amorphous indium gallium zinc oxide with an atomic ratio of In:Ga:Zn = 4:2:3, In atom (bonded to 6 O; 2.53 Å from the defect) at interstitial H (charge -1; as a hydroxyl; nearest metals Zn at 2.5 Å, In at 2.5 Å, In at 2.5 Å, In at 2.7 Å and Zn at 2.9 Å) by r2SCAN (remark: not checked against measurements; a learned potential made the glass; it may ionize in a larger cell; metals trap two of the electrons, and in HSE06 such forms are almost never as stable as charge +1; without the cell's charged background, about 0.2 eV higher per unit of positive charge; with the core hole its sign may differ) -> In 1s binding energy shift in the initial-state approximation, relative to the In mean in the pristine film -0.14 eV, initial-state contribution to the In 1s binding energy shift, referenced to the same atom with no defect present 0.07 eV